alpha-Ti (P63/mmc) (+2.4% biaxial strain in the (0001) plane) was studied in PBEsol, where its strain perpendicular to the (0001) plane equals -1.903 %.
Within PBE, In2GaAl5N8 (P3m1) (-0.8% biaxial strain in the (0001) plane) is found to have a strain perpendicular to the (0001) plane of 0.423 %.
SrAl2Si2 (P-3m1) (-1.5% biaxial strain in the (0001) plane) was studied in PBE, where its strain perpendicular to the (0001) plane equals 0.821 %.
Mg2TiGeO6 (R3) (+3.6% biaxial strain in the (0001) plane) was studied in PBEsol, where its strain perpendicular to the (0001) plane equals -2.237 %.
As8Te9 (R-3m) (-1.5% biaxial strain in the (0001) plane) was studied in PBE+D3(BJ), where its strain perpendicular to the (0001) plane equals 1.722 %.
Within PBEsol, YFe5 (P6/mmm) (-3% biaxial strain in the (0001) plane) is found to have a strain perpendicular to the (0001) plane of 1.957 %.
Nb3MoS7Se (P3m1) (+1.5% biaxial strain in the (0001) plane) was studied in PBE+D3(BJ), where its strain perpendicular to the (0001) plane equals -0.553 %.
Within PBEsol, indium gallium aluminum phosphide (InGaAlP3) (P3m1) (-1% biaxial strain in the (0001) plane) is found to have a strain perpendicular to the (0001) plane of 0.547 %.